Simulation summary

uncoated RuAl(110) substrate, ordered monolayer of the alkyne C14H26 (R-C≡CH → RCC* + ½ H2, R = dodecyl), 2-molecule cell, 5.32 molecules/nm² by rev-vdW-DF2 (remark: this kind of calculation missed its lab check; r2SCAN+rVV10's magnetism here may be an artefact) → ML thickness (top atom of uncoated substrate to top atom of film, leaving out H) 15.6 Å
bare TiC(100), ordered monolayer of the carboxylic acid C7H6O2 (R-COOH → RCOO* + ½ H2, R = phenyl), 3.57 molecules per nm², 1 per cell by rev-vdW-DF2 (remark: this kind of calculation missed its lab check) → ML thickness (top atom of uncoated substrate to top atom of film, leaving out H) 6.9 Å
bare (111)-oriented aluminum surface, ordered monolayer of the thiol C11H24OS (R-SH → RS* + ½ H2, R = 11-hydroxyundecyl), 2-molecule cell, 4.15 molecules/nm² by rev-vdW-DF2 (remark: this kind of calculation missed its lab check) → ML thickness (top atom of uncoated substrate to top atom of film, leaving out H) 13.3 Å
bare (110)-oriented tantalum surface, ordered monolayer of the alkyne C8H6 (R-C≡CH → RCC* + ½ H2, R = phenyl), 2-molecule cell, 4.35 molecules/nm² by rev-vdW-DF2 (remark: this kind of calculation missed its lab check) → ML thickness (top atom of uncoated substrate to top atom of film, leaving out H) 5.8 Å